Calculated properties

Li$_{5}$MnO$_{4}$ in #2
functional: r2SCAN+U
valence-band separation E$_{v1}$ − E$_{v2}$ within the VBM spin channel: 0.14 eV

GdSbO$_{2}$Br$_{2}$ in #99
functional: r2SCAN+rVV10
valence-band separation E$_{v1}$ − E$_{v2}$ within the VBM spin channel: 0.00 eV

CuMnGaSe$_{3}$ in #8
functional: r2SCAN meta-GGA
valence-band separation E$_{v1}$ − E$_{v2}$ within the VBM spin channel: 0.23 eV

Rb3PaU2As6 in C2/m
functional: r2SCAN+rVV10
valence-band separation E$_{v1}$ − E$_{v2}$ within the VBM spin channel: 0.13 eV

CaBi2TcO6 in P21/c
functional: r2SCAN meta-GGA
valence-band separation E$_{v1}$ − E$_{v2}$ within the VBM spin channel: 0.06 eV

Li2NiF4 in Imma
functional: r2SCAN+U
valence-band separation E$_{v1}$ − E$_{v2}$ within the VBM spin channel: 0.00 eV

BaMn2P2 in I4/mmm
functional: r2SCAN meta-GGA
valence-band separation E$_{v1}$ − E$_{v2}$ within the VBM spin channel: 0.03 eV

K$_{2}$CrH$_{2}$F$_{8}$ in #14
functional: r2SCAN+U
valence-band separation E$_{v1}$ − E$_{v2}$ within the VBM spin channel: 0.00 eV
energy separation between the spin-up and spin-down valence-band maxima: 1.53 eV

NpICl$_{3}$ in #11
functional: r2SCAN+rVV10
valence-band separation E$_{v1}$ − E$_{v2}$ within the VBM spin channel: 0.02 eV

Sr3CaMn2O5S2 in I-4m2
functional: r2SCAN meta-GGA
valence-band separation E$_{v1}$ − E$_{v2}$ within the VBM spin channel: 0.00 eV

Li$_{2}$Ni$_{2}$PdO$_{6}$ in #12
functional: r2SCAN+U
valence-band separation E$_{v1}$ − E$_{v2}$ within the VBM spin channel: 0.19 eV

SrFe(PO$_{4}$)$_{2}$ in #2
functional: r2SCAN+U
valence-band separation E$_{v1}$ − E$_{v2}$ within the VBM spin channel: 0.05 eV

Rb2Y2USe6 in C2/m
functional: r2SCAN+rVV10
valence-band separation E$_{v1}$ − E$_{v2}$ within the VBM spin channel: 0.02 eV

Na$_{3}$In$_{2}$CrO$_{6}$ in #12
functional: r2SCAN+U
valence-band separation E$_{v1}$ − E$_{v2}$ within the VBM spin channel: 0.08 eV

CsLuFeO$_{3}$ in #63
functional: r2SCAN+U
valence-band separation E$_{v1}$ − E$_{v2}$ within the VBM spin channel: 0.35 eV

RbCrMo$_{2}$O$_{8}$ in #164
functional: r2SCAN+U
valence-band separation E$_{v1}$ − E$_{v2}$ within the VBM spin channel: 0.05 eV